Calculated properties

[LAK] Ti_Zr substitutional defect in the TiN(001)/m-ZrO₂(010)/TiN(001) heterostructure with 5.5 O/nm² in excess, interface #1, 3.1 Å from the electrode's outermost atomic layer, in the monoclinic phase of ZrO₂, CN = 7 (O), 9.2×10¹³/cm² (remark: one site in one model; not checked against measurements): formation energy at the electrode's Fermi level (against hcp Ti and hcp Zr) = 1.19 eV
[DFT (PBEsol)] La in place of Hf in a stack of (010) monoclinic HfO₂ between (001) TiN electrodes, 2.8 Å from the outer electrode plane, interface 1, nearest neighbours 7 O, 9.4×10¹³ per cm² (remark: one site in one model; not checked against measurements): ΔE_form (Fermi level of the electrode, dhcp La and hcp Hf reference phases) = -0.28 eV
[LAK] La on Si's site in a stack of amorphous SiO₂ between Mo(110) electrodes with 1.8 more O per nm², amorphous SiO₂ region, 7.2 Å away from the last atomic plane of the electrode at interface 1, bonded to 4×O, 8.9×10¹³ cm⁻² (remark: one site in one model; includes a wider rearrangement of the stack; not checked against measurements): formation energy at the electrode's Fermi level (against double hcp La and Si) = -1.59 eV
[LAK] Al_Ti in the Ti₃AlC(001)/m-HfO₂(001)/Ti₃AlC(001) stack, on a site coordinated to 4 Al + 1 C + 1 O in the electrode plane adjoining interface 1, at an areal concentration of 7.5×10¹³ cm⁻² (remark: one site in one model; not checked against measurements): formation energy at the electrode's Fermi level, against fcc Al and hcp Ti = 1.05 eV
[HSE06 hybrid DFT] Si on Al's site in a stack of amorphous Al₂O₃ between Ru(0001) electrodes, site coordinated to 3 O and 2 Ru, 2.4 Å from the electrode's surface plane at interface 1, 10.5×10¹³ cm⁻² (remark: one site in one model; run without spin; a hybrid's energy for a metal is a doubtful reference; not checked against measurements): formation energy at the electrode's Fermi level (against Si and fcc Al) = 0.95 eV
[LAK] an N vacancy in a stack of amorphous HfO2 between TaN(001) electrodes, in the electrode's outer plane at interface 1, at a site bonded to 1 Hf + 5 Ta, 8.0×10¹³ per cm² (remark: one site in one model; not checked against measurements): formation energy with the electron reservoir at the electrode Fermi level and N₂ molecules as the atomic reservoir = 1.91 eV
[LAK] N on O's site in a stack of monoclinic HfO2(010) between Mo(110) electrodes, 1.4 Å from the electrode's outer plane at interface 1, at a site bonded to 2 Hf + 2 Mo, 9.4×10¹³ per cm² (remark: one site in one model; not checked against measurements): E_f at the electrode's EF (N₂ and O₂ molecule references) = 2.21 eV
[r2SCAN meta-GGA] an O vacancy in a stack of amorphous Al2O3 between Mo(110) electrodes, 8.9 Å from the electrode's outer plane at interface 1, in the amorphous Al2O3, at a site bonded to 3 Al, 8.9×10¹³ per cm² (remark: one site in one model; not checked against measurements): formation energy with the electron reservoir at the electrode Fermi level and O₂ molecules as the atomic reservoir = 6.76 eV, O scavenging energy with the electrode interior taking up this site's O interstitially (negative = energy gain) = 6.01 eV, segregation energy of this site's O to the nearer interface (negative = segregation favored) = 2.25 eV
[DFT (PBEsol)] C_O in the W(110)/m-HfO₂(010)/W(110) stack, site coordinated to 1 Hf and 2 W, 1.4 Å from the electrode's surface plane at interface 1, 9.4×10¹³ cm⁻² (remark: one site in one model; the defect moves or rebonds away from this site; includes a wider rearrangement of the stack; not checked against measurements): defect formation energy at the Fermi energy of the electrode relative to graphite and O₂ molecules = 3.40 eV
[HSE06 hybrid DFT] Al_Hf in the Pt(111)/m-HfO₂(010)/Pt(111) stack, interface #1, 3.1 Å from the electrode's outermost atomic layer, in the monoclinic phase of HfO₂, CN = 7 (O), 9.4×10¹³/cm² (remark: one site in one model; the defect moves or rebonds away from this site; run without spin; a hybrid's energy for a metal is a doubtful reference; not checked against measurements): formation energy at the electrode's Fermi level, against fcc Al and hcp Hf = 2.14 eV
[HSE06 hybrid DFT] interstitial C in a stack of amorphous SiO2 between Ru(0001) electrodes with 1.1 more O per nm², 1.0 Å from the electrode's outer plane at interface 1, 10.5×10¹³ per cm² (remark: one site in one model; run without spin; not checked against measurements): formation energy at the electrode's Fermi level (against graphite) = -0.19 eV
[LAK] one Al atom replacing Hf in the TiN(111)/o-Hf₀.₅Zr₀.₅O₂/TiN(111) structure with 5.6 added O per nm², defect density 6.3×10¹³ cm⁻², site with O coordination number 7 in orthorhombic-phase Hf₀.₅Zr₀.₅O₂, 7.8 Å from the outer plane of the electrode at interface 1 (remark: one site in one model; not checked against measurements): formation energy at the electrode's Fermi level, against fcc Al and hcp Hf = 0.92 eV
[r2SCAN meta-GGA] interstitial N in a metal/insulator/metal stack of amorphous Al₂O₃ between W(110) electrodes, with 6.2 more O per nm², 1.3 Å from the outermost electrode layer at interface 1, areal density 8.8×10¹³ cm⁻² (remark: one site in one model; the defect moves or rebonds away from this site; includes a wider rearrangement of the stack; not checked against measurements): formation energy with the electron reservoir at the electrode Fermi level and N₂ molecules as the atomic reservoir = -1.97 eV
[HSE06 hybrid DFT] F on O's site in a stack of orthorhombic Hf0.5Zr0.5O2 between W(001) electrodes with 6.0 more O per nm², (2 Hf, 1 Zr)-coordinated site in the orthorhombic Hf₀.₅Zr₀.₅O₂ film, 8.9 Å off the outer plane of electrode atoms at interface no. 2, 7.5×10¹³ defects per cm² (remark: one site in one model; not checked against measurements): E_f at the electrode's EF (F₂ and O₂ molecule references) = -0.15 eV
[LAK] an O vacancy in a stack of amorphous SiO2 between TiN(001) electrodes with 1.7 more O per nm², 1.9 Å from the electrode's outer plane at interface 2, at a site bonded to 1 Si + 1 Ti, 8.6×10¹³ per cm² (remark: one site in one model; not checked against measurements): formation energy with the electron reservoir at the electrode Fermi level and O₂ molecules as the atomic reservoir = 5.20 eV, E(O in the electrode on an inner N site, that N displaced towards or into the interface) − E(O at this site) = 3.01 eV, O scavenging energy with this site's O substituting at an already empty N site in the electrode (negative = energy gain) = 0.68 eV, segregation energy of this site's O to the nearer interface (negative = segregation favored) = 0.88 eV
[LAK] O vacancy (V_O) in an MIM stack of amorphous HfO₂ with Ru(0001) electrodes, amorphous HfO₂ region, 3.3 Å away from the last atomic plane of the electrode at interface 1, bonded to 3×Hf, 10.5×10¹³ cm⁻² (remark: one site in one model; far spins add noise; not checked against measurements): formation energy with the electron reservoir at the electrode Fermi level and O₂ molecules as the atomic reservoir = 5.65 eV, O scavenging energy with the electrode interior taking up this site's O interstitially (negative = energy gain) = 6.74 eV, segregation energy of this site's O to the nearer interface (negative = segregation favored) = 2.18 eV
[r2SCAN meta-GGA] substitutional O at the N site in an amorphous Al₂O₃ stack between TiN(001) electrodes with 5.2 extra O/nm², in the interfacial atomic layer of the electrode at interface 1, 5 Ti nearest neighbours, areal density 8.6×10¹³ cm⁻² (remark: one site in one model; not checked against measurements): E_f at the electrode's EF (O₂ and N₂ molecule references) = -2.44 eV